Computed values

r2SCAN meta-GGA run on Li4Si2TeSe4S (space group No. 8) finished: hole eff. mass (directional harmonic avg.) = 1.287 m_0, formation energy referenced to the Cmc21 phases of Li2SiSe2S and Li2SiTeSe2 = 11.46 meV/atom
DFT (PBEsol) run on LaY2Fe9 (space group No. 166), neutral Y-site vacancy (V_Y), 36-atom host supercell finished: density of electronic states g(E) within roughly 0.4 eV on either side of the Fermi level = 1.155 states/eV per atom, spin polarisation in the vicinity of the Fermi level = -24.48 %, net spin magnetization integrated over the cell = 48.74 μ_B, largest local magnetic moment (spin contribution) = 2.257 μ_B